First-principles data

[r2SCAN] non-crystalline InGaZnO4, O atom (bonded to 2 In, 1 Ga and 1 Zn; 3.44 Å from the defect) at interstitial H (charge +1; as a hydroxyl; nearest metals Ga at 2.3 Å, Zn at 2.6 Å, In at 2.8 Å, In at 2.9 Å and In at 3.0 Å) (remark: not checked against measurements; a learned potential made the glass; includes a lasting rearrangement of the glass; without the cell's charged background, about 0.2 eV higher per unit of positive charge; with the core hole its sign may differ): initial-state O 1s core-level shift (CLS) from the mean O binding energy in the defect-free film = -0.47 eV, initial-state O 1s core-level binding energy shift relative to the same atom in the defect-free structure = -0.11 eV